- Ti4O3N2 [Pmmm, orthorhombic]: DFT (r2SCAN) density ρ 4.96 g/cc, E_hull (compound itself excluded from the hull) 6 meV atom⁻¹, cohesion energy 6.71 eV per atom, Fermi-level density of states 0.35 per eV per atom
- Y2Ge [I4/mmm, tetragonal]: DFT (r2SCAN) density ρ 5.39 g/cc, E_hull (compound itself excluded from the hull) 82 meV atom⁻¹, cohesion energy 4.78 eV per atom, Fermi-level density of states 0.68 per eV per atom
- YZnGaO4 [P1, triclinic]: DFT (r2SCAN) density ρ 5.56 g/cc, E_hull (compound itself excluded from the hull) 38 meV atom⁻¹, cohesion energy 5.42 eV per atom
- Mn8Si [P21/m, monoclinic]: DFT (r2SCAN) density ρ 6.45 g/cc, E_hull (compound itself excluded from the hull) 28 meV atom⁻¹, cohesion energy 3.49 eV per atom, Fermi-level density of states 0.51 per eV per atom
- LaHfO [P-3, trigonal]: DFT (r2SCAN) density ρ 9.31 g/cc, E_hull (compound itself excluded from the hull) 101 meV atom⁻¹, cohesion energy 6.32 eV per atom, Fermi-level density of states 0.42 per eV per atom
- Y3B2 [Immm]: DFT (r2SCAN) density ρ 4.46 g/cc, E_hull (compound itself excluded from the hull) 162 meV atom⁻¹, cohesion energy 5.16 eV per atom, Fermi-level density of states 0.51 per eV per atom
- BiPtGaSe4 [Pnma], no spin: r2SCAN+rVV10 density ρ 7.31 g/cc, cohesion energy 3.71 eV per atom
- AlTiTaN4 [I-4m2, tetragonal]: DFT (r2SCAN) density ρ 7.07 g/cc, cohesion energy 6.24 eV per atom, Fermi-level density of states 0.136 per eV per atom
- CrHfO5 [R-3m, rhombohedral]: r2SCAN+rVV10 density ρ 5.01 g/cc, E_hull (compound itself excluded from the hull) 146 meV atom⁻¹, cohesion energy 6.01 eV per atom
- V2RuSi6 [Cccm, orthorhombic]: DFT (r2SCAN) density ρ 5.50 g/cc, E_hull (compound itself excluded from the hull) 68 meV atom⁻¹, cohesion energy 5.28 eV per atom
- ZrO(NO3)2 [P-31c]: r2SCAN+rVV10 density ρ 3.24 g/cc, E_hull (compound itself excluded from the hull) 206 meV atom⁻¹, cohesion energy 4.66 eV per atom
- CuAl3O5 [P-3m1, trigonal]: DFT (r2SCAN) density ρ 4.36 g/cc, E_hull (compound itself excluded from the hull) 36 meV atom⁻¹, cohesion energy 6.03 eV per atom
- Ca2PtHgAs2 [Pmmn, orthorhombic]: DFT (r2SCAN) density ρ 7.50 g/cc, E_hull (compound itself excluded from the hull) 53 meV atom⁻¹, cohesion energy 3.63 eV per atom, Fermi-level density of states 0.03 per eV per atom
- Rh7IrAl8 [Pm-3m, cubic]: DFT (r2SCAN) density ρ 8.85 g/cc, E_hull (compound itself excluded from the hull) 0 meV atom⁻¹, cohesion energy 5.77 eV per atom, Fermi-level density of states 0.25 per eV per atom
- Au5BO4 [P2/c], no spin: DFT (r2SCAN) density ρ 12.53 g/cc, cohesion energy 4.10 eV per atom, Fermi-level density of states 0.25 per eV per atom
- YBiCoO6 [P-1, triclinic]: r2SCAN+U+rVV10 density ρ 7.07 g/cc, E_hull (compound itself excluded from the hull) 163 meV atom⁻¹
- MnFe5Ga2N8 [P-42m, tetragonal]: DFT (r2SCAN) density ρ 5.47 g/cc, cohesion energy 4.68 eV per atom, Fermi-level density of states 0.206 per eV per atom
- indium (In) [R-3m, rhombohedral]: DFT (r2SCAN) density ρ 7.02 g/cc, cohesion energy 2.40 eV per atom, Fermi-level density of states 0.395 per eV per atom [experiment: In (I4/mmm): cohesive energy 58 kcal/mol (298 K); In (distorted ccp, I4/mmm): density 7.31 g/cm³]
- CuZn3O3 [Cmc21, orthorhombic]: DFT (r2SCAN) density ρ 6.19 g/cc, E_hull (compound itself excluded from the hull) 54 meV atom⁻¹, cohesion energy 3.75 eV per atom, Fermi-level density of states 0.05 per eV per atom
- CoCrZrO5 [P21/c, monoclinic]: r2SCAN+U density ρ 5.77 g/cc, E_hull (compound itself excluded from the hull) 77 meV atom⁻¹
- ZnSbCl7 [C2/m, monoclinic]: r2SCAN+rVV10 density ρ 3.37 g/cc, E_hull (compound itself excluded from the hull) 50 meV atom⁻¹, cohesion energy 2.55 eV per atom
- NaCrTe2 [P63mc, hexagonal]: DFT (r2SCAN) density ρ 5.20 g/cc, E_hull (compound itself excluded from the hull) 6 meV atom⁻¹, cohesion energy 3.04 eV per atom
- Ni4Pd4H [C2/m, monoclinic]: DFT (r2SCAN) density ρ 10.29 g/cc, cohesion energy 4.12 eV per atom, Fermi-level density of states 0.738 per eV per atom
- half-Heusler ZrNiSn [F-43m]: DFT (r2SCAN) density ρ 7.81 g/cc, E_hull (compound itself excluded from the hull) -204 meV atom⁻¹, cohesion energy 5.29 eV per atom [experiment: density 7.81 g/cm³ (MgAgAs type, X-ray density, X-ray powder diffraction)]